Simulation summary

CaPt4Ga6 (P-6m2), Hg substituting for Ga (5-fold site), 1 in 18 by r²SCAN+SOC → density of states within about 0.4 eV of the Fermi level 0.356 states/eV per atom
tetragonal LaYMn₄Si₄ (No. 123), neutral Mn(Si) defect (4-fold site), 30-atom cell by r2SCAN (remark: doubtful) → density of states within about 0.4 eV of the Fermi level 0.669 states/eV per atom, spin polarisation near the Fermi level -26.86 %, net spin moment of the cell 25.35 μB, largest spin moment on one atom 3.611 μB
orthorhombic W₃ReSe₈ (No. 44), S(Se) defect (site 4 of 4), 1 in 16 by r²SCAN+rVV10 → density of states within about 0.4 eV of the Fermi level 0.168 states/eV per atom
Ag2Cu5Al5 (P3m1), Ga substituting for Al (site 4 of 5), 20% Ga by r2SCAN → density of states within about 0.4 eV of the Fermi level 0.286 states/eV per atom
Hg2PoTe (P4/mmm) by OFR2 → density of states within about 0.4 eV of the Fermi level 0.534 states/eV per atom, energy of mixing from HgPo and HgTe in the Fm-3m structure 5.326 meV/atom
Sc4In2O (I4/mmm), neutral Sc-on-In antisite, 35-atom cell by r²SCAN+D3(BJ) → density of states within about 0.4 eV of the Fermi level 0.613 states/eV per atom
orthorhombic Ni₅Ge₂ (No. 66), neutral V(Ge) defect, 28-atom cell by vdW-DF2 → density of states within about 0.4 eV of the Fermi level 0.836 states/eV per atom
triclinic Au₃Ag₇ (No. 2), Ni(Au) defect (next to 10 Ag and 2 Au), 1 in 9 by HSE06 → density of states within about 0.4 eV of the Fermi level 0.224 states/eV per atom